orthorhombic Zn8CuPt4 in #25; DFT-r2SCAN; permittivity at 633 nm (ε1) -8.8; permittivity at 633 nm (ε2) 15
orthorhombic AlNbTa6 in #65; DFT-r2SCAN; permittivity at 633 nm (ε1) -7.3; permittivity at 633 nm (ε2) 22
YZr2Ga2 in P4/mbm; DFT-r2SCAN; permittivity at 633 nm (ε1) -1.4; permittivity at 633 nm (ε2) 13
La2Ir4GaSi3 in P-4m2; DFT-r2SCAN; permittivity at 633 nm (ε1) 0.13; permittivity at 633 nm (ε2) 15
orthorhombic Cu6Ni6La in #71; DFT-r2SCAN; permittivity at 633 nm (ε1) -3.9; permittivity at 633 nm (ε2) 20
orthorhombic ZnZrSi in #62; DFT-r2SCAN; permittivity at 633 nm (ε1) 3.5; permittivity at 633 nm (ε2) 22
Ti5SiSb3 in P63/mcm; DFT-r2SCAN; permittivity at 633 nm (ε1) 1.6; permittivity at 633 nm (ε2) 16
cubic IrRuMgSb in #216; DFT-r2SCAN; permittivity at 633 nm (ε1) 6.6; permittivity at 633 nm (ε2) 18
triclinic C22H16AgN2O8S8 in #2; r2SCAN+rVV10; permittivity at 633 nm (ε1) 3.3; permittivity at 633 nm (ε2) 0.08
hexagonal Ag6Ca2Sr in #191; DFT-r2SCAN; permittivity at 633 nm (ε1) -9.6; permittivity at 633 nm (ε2) 11
cubic PtFe2 in #227; DFT-r2SCAN; permittivity at 633 nm (ε1) 1.8; permittivity at 633 nm (ε2) 23
tetragonal Ni12TaHf3 in #123; DFT-r2SCAN; permittivity at 633 nm (ε1) 20; permittivity at 633 nm (ε2) 40